First-principles data

1. elementary step SiHI2* → SiHI* + I* on RuSi(110) (CsCl structure, Ru/Si termination) precovered with 14.4 Si nm⁻², lateral cell area: 0.97 nm²: r2SCAN+rVV10//rev-vdW-DF2 (remark: the same calculation in rev-vdW-DF2 missed its lab check on clean surfaces' barriers; the surface itself rearranges) reverse activation energy relative to the separately adsorbed products 0.58 eV
2. reaction Me-amd* → CH3NC(CH3)NCH2* + H* on Ru(10-15) precovered with 17.7 Si per nm², 1.35 nm² cell, Me-amd: N,N'-dimethylacetamidinate: RPBE//rev-vdW-DF2 (remark: an adsorbed state may be short-lived; the surface itself rearranges; the layer rearranges into a lower form than its reference; the layer is metastable; a lower path, on which other bonds change too, may exist) reverse activation energy relative to the separately adsorbed products 2.15 eV
3. dissociation of adsorbed CoCl2 into adsorbed CoCl and adsorbed Cl on the Si-terminated (111) surface of CoSi2 precovered with 9.0 Cl per nm², lateral cell area: 1.12 nm²: rev-vdW-DF2 (remark: this method missed its lab check on clean surfaces' barriers; the surface itself rearranges; the layer rearranges into a higher form than its reference, and a lower one may exist; the saddle has no imaginary mode on a rigid slab; may include a further rebuilding of the surface; the saddle is mainly another motion than the bond's breaking) reverse activation energy relative to the separately adsorbed products 0.60 eV
4. the reaction SiH3Cl* → SiH3* + Cl* on Si-terminated Mo3Si(110) precovered with 8.9 Cl per nm², 1.35 nm² cell: optB88-vdW//rev-vdW-DF2 (remark: the same calculation in rev-vdW-DF2 missed its lab check on clean surfaces' barriers; the layer rearranges into a higher form than its reference, and a lower one may exist; the saddle has no imaginary mode on a rigid slab; DFT didn't follow the whole path) reverse activation energy relative to the separately adsorbed products 0.95 eV
5. SiH2Cl2(ad) → SiHCl2(ad) + H(ad) on Co/Si-terminated CoSi(100) precovered with 13.7 × 10¹⁴ Si atoms/cm², lateral cell area: 1.17 nm²: RPBE//rev-vdW-DF2 reverse activation energy relative to the separately adsorbed products 1.81 eV, apparent activation energy relative to the gas-phase reactant 0.81 eV
6. the reaction N2H4* → 2 NH2* on Ir(111) precovered with 1.9 hfac per nm², 1.61 nm² cell, hfac: hexafluoroacetylacetonate: RPBE//rev-vdW-DF2 (remark: the layer rearranges into a higher form than its reference, and a lower one may exist; the barrier may be too low, as DFT didn't follow the whole path) reverse activation energy relative to the separately adsorbed products 0.78 eV